First-principles data

Calculations on a full inhibitor layer of aniline (bound by aniline + F* → C6H6N* + HF) on fluorine-functionalized amorphous SiO$_{2}$ at a coverage of 4.1 F/nm² (surface cell area 1.45 nm², 3.4 molecules nm⁻²) with r2SCAN+rVV10 (remark: one patch of a glass that a learned potential made; the full layer is unfavourable at 200 °C and 100 Pa; the slab has a lower form; this layer may not form) yield a ⟨d(N–Si)⟩ for bonds to the surface of 1.70 Å, an average total Bader charge of the largest chemisorbed fragment of a molecule of -0.78 e and a change in the surface-normal dipole moment per cell compared with the uninhibited surface, positive if its positive end is on the vacuum side of 0.67 e Å.